Computed values

r2SCAN+rVV10 run on LaTiSb3 (#57) finished: Bader partial charge averaged over La sites = 1.50 e, Bader partial charge averaged over Ti sites = 1.23 e, Bader partial charge averaged over Sb sites = -0.91 e
r²SCAN run on Ti4Co3Rh (#166) finished: Bader partial charge averaged over Ti sites = 1.36 e, Bader partial charge averaged over Co sites = -1.18 e, Bader partial charge averaged over Rh sites = -1.88 e
r²SCAN run on TiFe4Sn (F-43m) finished: Bader partial charge averaged over Ti sites = 1.27 e, Bader partial charge averaged over Fe sites = -0.29 e, Bader partial charge averaged over Sn sites = -0.11 e
r²SCAN run on PdPtBi (#12) finished: Bader partial charge averaged over Pd sites = -0.13 e, Bader partial charge averaged over Pt sites = -0.57 e, Bader partial charge averaged over Bi sites = 0.70 e
r2SCAN+U run on FeV2O6 (#15) finished: Bader partial charge averaged over Fe sites = 1.60 e, Bader partial charge averaged over V sites = 2.31 e, Bader partial charge averaged over O sites = -1.04 e
r²SCAN run on Y2ZnGa8 (#123) finished: Bader partial charge averaged over Y sites = 1.51 e, Bader partial charge averaged over Zn sites = -0.08 e, Bader partial charge averaged over Ga sites = -0.37 e
r²SCAN run on LaPdSiN (#129) finished: Bader partial charge averaged over La sites = 1.74 e, Bader partial charge averaged over Pd sites = -0.79 e, Bader partial charge averaged over Si sites = 1.13 e, Bader partial charge averaged over N sites = -2.08 e
r2SCAN+rVV10 run on CsCe2US8 (#2) finished: Bader partial charge averaged over Cs sites = 0.83 e, Bader partial charge averaged over Ce sites = 1.96 e, Bader partial charge averaged over U sites = 2.14 e, Bader partial charge averaged over S sites = -0.86 e
r²SCAN run on PdAg2 (#12) finished: Bader partial charge averaged over Pd sites = -0.16 e, Bader partial charge averaged over Ag sites = 0.08 e
r²SCAN run on AcCu2Al (#166) finished: Bader partial charge averaged over Ac sites = 1.46 e, Bader partial charge averaged over Cu sites = -1.20 e, Bader partial charge averaged over Al sites = 0.95 e
r2SCAN+rVV10 run on TaV2Se2S4 (#156) finished: Bader partial charge averaged over Ta sites = 1.57 e, Bader partial charge averaged over V sites = 1.54 e, Bader partial charge averaged over Se sites = -0.76 e, Bader partial charge averaged over S sites = -0.78 e
r²SCAN run on CePdAs (P63/mmc) finished: Bader partial charge averaged over Ce sites = 1.62 e, Bader partial charge averaged over Pd sites = -0.66 e, Bader partial charge averaged over As sites = -0.96 e
r2SCAN+rVV10 run on PtSc7Br12 (#148) finished: Bader partial charge averaged over Pt sites = -2.91 e, Bader partial charge averaged over Sc sites = 1.69 e, Bader partial charge averaged over Br sites = -0.74 e
r²SCAN run on Sr3MoN4 (Pbca) finished: Bader partial charge averaged over Sr sites = 1.50 e, Bader partial charge averaged over Mo sites = 2.05 e, Bader partial charge averaged over N sites = -1.64 e
r²SCAN run on Cu3POSe3 (#8) finished: Bader partial charge averaged over Cu sites = 0.47 e, Bader partial charge averaged over P sites = 1.43 e, Bader partial charge averaged over O sites = -1.46 e, Bader partial charge averaged over Se sites = -0.46 e
r²SCAN run on RhSi4P4 (#1) finished: Bader partial charge averaged over Rh sites = -0.58 e, Bader partial charge averaged over Si sites = 1.63 e, Bader partial charge averaged over P sites = -1.49 e
r²SCAN run on PtAlCrO6 (#102) finished: Bader partial charge averaged over Pt sites = 1.84 e, Bader partial charge averaged over Al sites = 2.60 e, Bader partial charge averaged over Cr sites = 2.14 e, Bader partial charge averaged over O sites = -1.10 e
r²SCAN run on Ca5Au4Zn (P4/mmm) finished: Bader partial charge averaged over Ca sites = 1.37 e, Bader partial charge averaged over Au sites = -1.42 e, Bader partial charge averaged over Zn sites = -1.16 e
r²SCAN run on Ho5Ni2In4 (#55) finished: Bader partial charge averaged over Ho sites = 1.36 e, Bader partial charge averaged over Ni sites = -1.33 e, Bader partial charge averaged over In sites = -1.04 e
r2SCAN+rVV10 run on Sn2BrCl3 (#12) finished: Bader partial charge averaged over Sn sites = 1.29 e, Bader partial charge averaged over Br sites = -0.59 e, Bader partial charge averaged over Cl sites = -0.66 e
r²SCAN run on W3Mo2Cr (#65) finished: Bader partial charge averaged over W sites = -0.11 e, Bader partial charge averaged over Mo sites = 0.02 e, Bader partial charge averaged over Cr sites = 0.31 e
r²SCAN run on Sr2PtSi2 (C2/m) finished: Bader partial charge averaged over Sr sites = 1.33 e, Bader partial charge averaged over Pt sites = -1.81 e, Bader partial charge averaged over Si sites = -0.43 e
r2SCAN+rVV10 run on C6H9N5Pd (#2) finished: Bader partial charge averaged over Pd sites = 0.74 e, Bader partial charge averaged over C sites = 0.70 e, Bader partial charge averaged over N sites = -1.36 e, Bader partial charge averaged over H sites = 0.21 e
r²SCAN run on Fe8GaGe2 (Immm) finished: Bader partial charge averaged over Fe sites = 0.13 e, Bader partial charge averaged over Ga sites = -0.09 e, Bader partial charge averaged over Ge sites = -0.47 e
r²SCAN run on ErPS (#62) finished: Bader partial charge averaged over Er sites = 1.89 e, Bader partial charge averaged over P sites = -0.58 e, Bader partial charge averaged over S sites = -1.31 e
r2SCAN+rVV10 run on FrVP2S7 (C2) finished: Bader partial charge averaged over Fr sites = 0.86 e, Bader partial charge averaged over V sites = 1.55 e, Bader partial charge averaged over P sites = 1.58 e, Bader partial charge averaged over S sites = -0.80 e
r²SCAN run on YAgZn4 (#191) finished: Bader partial charge averaged over Y sites = 1.66 e, Bader partial charge averaged over Ag sites = -0.42 e, Bader partial charge averaged over Zn sites = -0.31 e
r²SCAN run on PdF2 (#61) finished: Bader partial charge averaged over Pd sites = 1.19 e, Bader partial charge averaged over F sites = -0.59 e
r2SCAN+rVV10 run on C24H36N2O4S2 (#2) finished: Bader partial charge averaged over C sites = 0.03 e, Bader partial charge averaged over H sites = 0.03 e, Bader partial charge averaged over O sites = -1.39 e, Bader partial charge averaged over N sites = -1.38 e, Bader partial charge averaged over S sites = 3.18 e
r²SCAN run on W2Rh5Pt (#38) finished: Bader partial charge averaged over W sites = 1.17 e, Bader partial charge averaged over Rh sites = -0.33 e, Bader partial charge averaged over Pt sites = -0.72 e
r²SCAN run on Y2Cu4Ga3Si (P-4m2) finished: Bader partial charge averaged over Y sites = 1.72 e, Bader partial charge averaged over Cu sites = -0.58 e, Bader partial charge averaged over Ga sites = -0.27 e, Bader partial charge averaged over Si sites = -0.33 e
r²SCAN run on Sc2Ru2Ga (P4/mbm) finished: Bader partial charge averaged over Sc sites = 1.53 e, Bader partial charge averaged over Ru sites = -1.42 e, Bader partial charge averaged over Ga sites = -0.22 e